Computed values

crystal	case	theory	remark	result
amorphous W64B20N16 with one W atom replaced by Mg	site-averaged	PBEsol on r²SCAN geometries	not checked against measurements; a learned potential made the glass; only 2 sites gave a value; sites were chosen for an easy hop of the host's atom	attractive interaction energy with a neighbouring W vacancy (negative if repulsive) 0.55 eV
amorphous W39Si23N38 with one W atom replaced by Rh	site-averaged	PBEsol on r²SCAN geometries	not checked against measurements; a learned potential made the glass; only 1 site gave a value; sites were chosen for an easy hop of the host's atom	attractive interaction energy with a neighbouring W vacancy (negative if repulsive) 0.55 eV; vacancy-mechanism activation energy referenced to W self-diffusion, ΔE_m − E_b with E_b positive for attraction -0.05 eV
amorphous WSi2 with one W atom replaced by Pd	site-averaged	PBEsol on r²SCAN geometries	not checked against measurements; a learned potential made the glass; sites were chosen for an easy hop of the host's atom	attractive interaction energy with a neighbouring W vacancy (negative if repulsive) 0.33 eV; migration barrier into a neighboring W vacancy 1.18 eV; vacancy-mechanism activation energy referenced to W self-diffusion, ΔE_m − E_b with E_b positive for attraction -1.49 eV